{"compound": "K4TeO5", "space_group": "P-1", "method": "PBEsol", "electron effective mass m* [m0]": 0.48}
{"compound": "fluorite cadmium(II) fluoride", "space_group": "Fm-3m", "system": "at the lattice parameters of CaF2", "method": "PBE", "electron effective mass m* [m0]": 0.38, "observed": "unstrained CdF2 (Fm-3m): electron mass 0.4 m_e"}
{"compound": "zinc-blende SiGe", "system": "-0.75% biaxial strain parallel to (001)", "method": "WC", "electron effective mass m* [m0]": 0.27}
{"compound": "P4S5", "space_group": "P21/m", "system": "+1.8% shear strain between [100] and [010]", "method": "PBEsol+D3(BJ)", "remark": "doubtful", "electron effective mass m* [m0]": 0.78}
{"compound": "Zr2PtNiSn2", "space_group": "R3m", "system": "+3% uniaxial deformation along [1-100], cell otherwise fixed", "method": "r²SCAN", "remark": "doubtful", "electron effective mass m* [m0]": 0.93}
{"compound": "GeTeO4", "space_group": "Cmmm", "method": "PBEsol", "electron effective mass m* [m0]": 0.86}
{"compound": "LaSbAl2O6", "space_group": "R32", "method": "PBE", "electron effective mass m* [m0]": 0.29}
{"compound": "InCu2GaO4", "space_group": "P-3m1", "method": "PBEsol", "electron effective mass m* [m0]": 0.46}
{"compound": "tin(IV) sulfide (SnS2)", "system": "2D sheet, biaxial strain ε∥ = +3%", "method": "PBEsol", "electron effective mass m* [m0]": 0.39}
{"compound": "TaPV2O10", "space_group": "P4", "method": "PBEsol", "electron effective mass m* [m0]": 5.71}
{"compound": "Ti2Ni2AlP", "space_group": "R3m", "method": "PBE", "electron effective mass m* [m0]": 0.88}
{"compound": "Mo4S6SeTe", "space_group": "Pm", "system": "under 4 GPa pressure", "method": "PBE+D3(BJ)", "remark": "doubtful: the gap is so narrow that the bands may be inverted", "electron effective mass m* [m0]": 0.64}
{"compound": "W2MoO9", "space_group": "Cmmm", "system": "-2.25% biaxial strain parallel to (001), zero out-of-plane strain", "method": "r²SCAN", "remark": "doubtful", "electron effective mass m* [m0]": 0.26}
{"compound": "MgPb2TeO6", "space_group": "Fm-3m", "system": "+0.75% biaxial strain in the (001) plane", "method": "AM05", "electron effective mass m* [m0]": 0.47}
{"compound": "ScGa3O6", "space_group": "R3", "method": "PBEsol", "electron effective mass m* [m0]": 0.32}
{"compound": "MgSn2ZnO4", "space_group": "P4/nmm", "system": "under 2 GPa pressure", "method": "LDA", "electron effective mass m* [m0]": 0.42}